{"compound": "I in place of one Si atom in the top plane of the Co/Si-terminated CoSi2(110) surface", "system": "I relaxes off the site", "method": "r²SCAN+rVV10 on rescaled rev-vdW-DF2 geometries", "remark": "the same calculation in rev-vdW-DF2 missed its lab check on pure metals", "substitution energy (I taken from gaseous HI minus ½ H2, Si returned to solid Si) [eV]": -0.46, "segregation energy (from the like site 3.8 Å deep, negative if this site is favored) [eV]": -4.28}
{"compound": "stepped Ru(10-15) with one Ru atom at a depth of 3.9 Å replaced by Ta", "method": "BEEF-vdW on rescaled rev-vdW-DF2 geometries", "remark": "the same calculation in rev-vdW-DF2 missed its lab check on pure metals", "substitution energy (Ta taken from solid Ta, Ru returned to solid Ru) [eV]": -0.91}
{"compound": "one N atom filling a monovacancy 2.5 Å beneath the Cu(110) surface", "system": "N relaxes off the site", "method": "RPBE on rescaled rev-vdW-DF2 geometries", "remark": "the same calculation in rev-vdW-DF2 missed its lab check on pure metals; metastable, as a structure with a displaced host atom lies lower", "substitution energy (N taken from gaseous NH3 minus 3/2 H2, Cu returned to solid Cu) [eV]": 3.74, "segregation energy (from the like site 3.7 Å deep, negative if this site is favored) [eV]": -0.07}
{"compound": "substitutional Ag atom in the top layer of Ir(111)", "method": "RPBE on rescaled rev-vdW-DF2 geometries", "remark": "the same calculation in rev-vdW-DF2 missed its lab check on pure metals", "substitution energy (Ag taken from solid Ag, Ir returned to solid Ir) [eV]": 0.20, "segregation energy (from the like site 4.4 Å deep, negative if this site is favored) [eV]": -1.42}
{"compound": "I in place of one Ta atom 4.0 Å below the Al-terminated Al3Ta(110) surface", "system": "I relaxes off the site", "method": "rev-vdW-DF2", "remark": "this method missed its lab check on pure metals; a host atom moved far off its site", "substitution energy (I taken from gaseous HI minus ½ H2, Ta returned to solid Ta) [eV]": 4.11}
{"compound": "substitutional I on one Al site 5.8 Å below the Al-terminated RuAl(100) surface", "method": "RPBE on rescaled rev-vdW-DF2 geometries", "remark": "the same calculation in rev-vdW-DF2 missed its lab check on pure metals", "substitution energy (I taken from gaseous HI minus ½ H2, Al returned to solid Al) [eV]": 3.73}
{"compound": "one As-for-Si substitution 0.5 Å deep in tetragonal MoSi2(112) with Si termination", "method": "rev-vdW-DF2", "remark": "this method missed its lab check on pure metals", "substitution energy (As taken from gaseous AsH3 minus 3/2 H2, Si returned to solid Si) [eV]": -1.13, "segregation energy (from the like site 4.4 Å deep, negative if this site is favored) [eV]": -0.91}
{"compound": "Mg in place of one Si atom in the top plane of the Si-terminated tetragonal WSi2(112) surface", "method": "r²SCAN+rVV10 on rescaled rev-vdW-DF2 geometries", "remark": "the same calculation in rev-vdW-DF2 missed its lab check on pure metals", "substitution energy (Mg taken from solid Mg, Si returned to solid Si) [eV]": -0.45, "segregation energy (from the like site 4.4 Å deep, negative if this site is favored) [eV]": -1.92}